compound & space group & system & method & remark & result \\
\hline
D022 Pd3Ta & I4/mmm & Ti substitutional on Ta (Ti_Ta), 1 in every 9 substituted & vdW-DF3-opt2 & - & density of states within about 0.4 eV of the Fermi level 0.412 states/eV per atom \\
FeIr5 & Cm & - & HSE06 & - & net moment 0.64 μB per atom \\
CuRh & I4_1/amd & (100) face, 11.1 Å thick film & HSE12 & - & computed band gap 0.00 eV \\
Nb4TaSi3 & C2/c & neutral antisite Nb on the Ta sublattice (Nb_Ta), 32-atom host supercell & HISS & - & density of states within about 0.4 eV of the Fermi level 0.396 states/eV per atom \\
Sn2Sc6O & Fm-3m & (111) face, 5.1 Å thick film & PBEsol & - & density of states within about 0.2 eV of the Fermi level 1.436 states/eV per atom \\
GeSi8C & R3m & Pb substitutional on Si (Pb_Si) (site 1 of 8), 1 in every 32 substituted & PET-OMat-S (machine-learned potential) & - & substitution energy 1.91 eV \\
Ni5Ta2 & Ibam & (110) face, 11.0 Å thick film & MS0 & doubtful: it includes the strain energy of another functional's geometry & surface energy 2.46 J/m² \\
Ga3Pt2Mg4 & C2/m & (001) face, 10.9 Å thick film & EV93 & doubtful & density of states within about 0.2 eV of the Fermi level 0.401 states/eV per atom \\